DFT results

PET-OMat-S (machine-learned potential) predicts that cubic C7Ge [P-43m, cubic] has a directionally averaged lattice thermal conductivity κL at 300 K of 111.2 W/m-K and an average lattice thermal conductivity of the isotopically pure crystal at 300 K of 135.8 W/m-K.
PET-OMAD-S (machine-learned potential) gives rhombohedral Mg4O5Zn [R-3m, rhombohedral] (-1.6% biaxial strain in the (0001) plane) a directionally averaged lattice thermal conductivity κL at 300 K of 14.96 W/m-K, a κ_lat ⊥ c at 300 K of 18.42 W/m-K, a c-axis component of the lattice thermal conductivity tensor at 300 K of 8.030 W/m-K and an average lattice thermal conductivity of the isotopically pure crystal at 300 K of 15.93 W/m-K.
PET-OMat-S+D3(BJ) (machine-learned potential) predicts that Mg3ZnO4 [Pm-3m] (at 5 GPa) has a directionally averaged lattice thermal conductivity κL at 300 K of 27.62 W/m-K and an average lattice thermal conductivity of the isotopically pure crystal at 300 K of 29.10 W/m-K.
r²SCAN+D3(BJ) gives trigonal Hf2S6Zr [P-31m, trigonal] a directionally averaged lattice thermal conductivity κL at 300 K of 9.565 W/m-K, a κ_lat ⊥ c at 300 K of 13.06 W/m-K, a c-axis component of the lattice thermal conductivity tensor at 300 K of 2.570 W/m-K and an average lattice thermal conductivity of the isotopically pure crystal at 300 K of 9.632 W/m-K.
PET-OMAD-S (machine-learned potential) predicts that rhombohedral AlInN4Sc2 [R-3m, rhombohedral] (+1.5% biaxial strain in the (0001) plane) has a directionally averaged lattice thermal conductivity κL at 300 K of 6.691 W/m-K, a κ_lat ⊥ c at 300 K of 7.713 W/m-K, a c-axis component of the lattice thermal conductivity tensor at 300 K of 4.646 W/m-K and an average lattice thermal conductivity of the isotopically pure crystal at 300 K of 6.694 W/m-K.
PET-OMAD-S (machine-learned potential) gives trigonal Mg2SSe [P3m1, trigonal] (4 + 4 superlattice) a directionally averaged lattice thermal conductivity κL at 300 K of 7.446 W/m-K, a κ_lat ⊥ c at 300 K of 9.496 W/m-K, a c-axis component of the lattice thermal conductivity tensor at 300 K of 3.346 W/m-K and an average lattice thermal conductivity of the isotopically pure crystal at 300 K of 7.746 W/m-K.
PET-OMat-S (machine-learned potential) predicts that rhombohedral OPYZn [R-3m, rhombohedral] has a directionally averaged lattice thermal conductivity κL at 300 K of 6.249 W/m-K, a κ_lat ⊥ c at 300 K of 7.476 W/m-K, a c-axis component of the lattice thermal conductivity tensor at 300 K of 3.794 W/m-K and an average lattice thermal conductivity of the isotopically pure crystal at 300 K of 6.348 W/m-K.
PET-OMat-S (machine-learned potential) predicts that LiBeAs [P4/nmm] (+3% biaxial strain in the (100) plane) has a directionally averaged lattice thermal conductivity κL at 300 K of 4.508 W/m-K, a κ_lat ⊥ c at 300 K of 5.805 W/m-K, a c-axis component of the lattice thermal conductivity tensor at 300 K of 1.914 W/m-K and an average lattice thermal conductivity of the isotopically pure crystal at 300 K of 4.514 W/m-K.
PET-OMAD-S+D3(BJ) (machine-learned potential) gives rocksalt sodium bromide [Fm-3m, cubic] a directionally averaged lattice thermal conductivity κL at 300 K of 4.493 W/m-K and an average lattice thermal conductivity of the isotopically pure crystal at 300 K of 4.529 W/m-K. Measurements on it find a thermal conductivity of 2.38 W/(m K) (polycrystal, 273 K, pressed compact).
PET-MAD-S 1.6 (machine-learned potential) predicts that MgZnO2 [P-6m2] (+1.6% uniaxial strain along [1-100]) has a directionally averaged lattice thermal conductivity κL at 300 K of 28.22 W/m-K, a κ_lat ⊥ c at 300 K of 24.25 W/m-K, a c-axis component of the lattice thermal conductivity tensor at 300 K of 36.18 W/m-K and an average lattice thermal conductivity of the isotopically pure crystal at 300 K of 29.44 W/m-K.
PET-MAD-S 1.6 (machine-learned potential) predicts that orthorhombic As3GaIn2 [Cmc2_1, orthorhombic] has a directionally averaged lattice thermal conductivity κL at 300 K of 14.42 W/m-K and an average lattice thermal conductivity of the isotopically pure crystal at 300 K of 14.47 W/m-K.
PET-OMat-S (machine-learned potential) predicts that tetragonal Al2As2InP [I-4m2, tetragonal] (at 2 GPa) has a directionally averaged lattice thermal conductivity κL at 300 K of 16.63 W/m-K, a κ_lat ⊥ c at 300 K of 19.44 W/m-K and an average lattice thermal conductivity of the isotopically pure crystal at 300 K of 16.65 W/m-K.
PET-MAD-S 1.6 (machine-learned potential) gives Zn8S7Se [P3m1] a directionally averaged lattice thermal conductivity κL at 300 K of 18.79 W/m-K, a κ_lat ⊥ c at 300 K of 20.63 W/m-K, a c-axis component of the lattice thermal conductivity tensor at 300 K of 15.13 W/m-K and an average lattice thermal conductivity of the isotopically pure crystal at 300 K of 20.02 W/m-K.
PBEsol gives macedonite (lead titanium oxide) (+2% uniaxial strain along [100]) (remark: doubtful) a directionally averaged lattice thermal conductivity κL at 300 K of 3.884 W/m-K, a c-axis component of the lattice thermal conductivity tensor at 300 K of 2.488 W/m-K and an average lattice thermal conductivity of the isotopically pure crystal at 300 K of 3.892 W/m-K. Measurements on unstrained PbTiO3 (P4mm) find a thermal conductivity of 2 W/(m K) (single crystal).
PBEsol predicts that SnGeSi4 [I-4m2] (+1.2% shear strain between [110] and [001]) (remark: doubtful: the differences between the cells may be largely numerical noise or rounding) has a directionally averaged lattice thermal conductivity κL at 300 K of 32.17 W/m-K, a κ_lat ⊥ c at 300 K of 36.98 W/m-K, a c-axis component of the lattice thermal conductivity tensor at 300 K of 22.55 W/m-K and an average lattice thermal conductivity of the isotopically pure crystal at 300 K of 35.98 W/m-K.
PET-OMAD-S (machine-learned potential) predicts that monoclinic ZrSe2 (zirconium diselenide) [P2_1/m, monoclinic] has a directionally averaged lattice thermal conductivity κL at 300 K of 5.701 W/m-K and an average lattice thermal conductivity of the isotopically pure crystal at 300 K of 5.833 W/m-K.
PET-MAD-S 1.6 (machine-learned potential) gives orthorhombic CdTe (cadmium telluride) [Pnma, orthorhombic] a directionally averaged lattice thermal conductivity κL at 300 K of 1.223 W/m-K and an average lattice thermal conductivity of the isotopically pure crystal at 300 K of 1.229 W/m-K. Experiment gives CdTe (F-43m) a thermal conductivity of 0.06 W/(cm K) (300 K).
PET-OMat-S (machine-learned potential) gives tetragonal B5N4P [I-4, tetragonal] (+0.8% uniaxial strain along [001]) a directionally averaged lattice thermal conductivity κL at 300 K of 170.8 W/m-K, a κ_lat ⊥ c at 300 K of 169.2 W/m-K, a c-axis component of the lattice thermal conductivity tensor at 300 K of 174.0 W/m-K and an average lattice thermal conductivity of the isotopically pure crystal at 300 K of 194.5 W/m-K.
r2SCAN gives tetragonal CaN4Si2Zn [I-4, tetragonal] a directionally averaged lattice thermal conductivity κL at 300 K of 7.707 W/m-K, a κ_lat ⊥ c at 300 K of 8.072 W/m-K, a c-axis component of the lattice thermal conductivity tensor at 300 K of 6.976 W/m-K and an average lattice thermal conductivity of the isotopically pure crystal at 300 K of 7.809 W/m-K.
PET-OMAD-S+D3(BJ) (machine-learned potential) predicts that tetragonal GaInSb2 [P-4m2, tetragonal] (4 + 4 superlattice) has a directionally averaged lattice thermal conductivity κL at 300 K of 5.824 W/m-K, a κ_lat ⊥ c at 300 K of 6.391 W/m-K, a c-axis component of the lattice thermal conductivity tensor at 300 K of 4.690 W/m-K and an average lattice thermal conductivity of the isotopically pure crystal at 300 K of 5.866 W/m-K. Measurements on Ga0.5In0.5Sb (alloy, F-43m) find a thermal conductivity of 0.053 W/(cm K) (polycrystal, 300 K).
r2SCAN predicts that zincblende germanium carbide has a directionally averaged lattice thermal conductivity κL at 300 K of 267.1 W/m-K and an average lattice thermal conductivity of the isotopically pure crystal at 300 K of 1101 W/m-K.
PBEsol gives cubic BAs [F-43m] a directionally averaged lattice thermal conductivity κL at 300 K of 1204 W/m-K and an average lattice thermal conductivity of the isotopically pure crystal at 300 K of 1386 W/m-K. As measured, it has a thermal conductivity of 1300 W/(m K) (cubic).
PBEsol predicts that cubic O3SZn4 [P-43m, cubic] (remark: doubtful) has a directionally averaged lattice thermal conductivity κL at 300 K of 19.55 W/m-K.
r2SCAN predicts that trigonal AlGaN2 [P3m1, trigonal] (1 + 1 superlattice) has a directionally averaged lattice thermal conductivity κL at 300 K of 188.4 W/m-K, a κ_lat ⊥ c at 300 K of 214.0 W/m-K, a c-axis component of the lattice thermal conductivity tensor at 300 K of 137.4 W/m-K and an average lattice thermal conductivity of the isotopically pure crystal at 300 K of 202.2 W/m-K.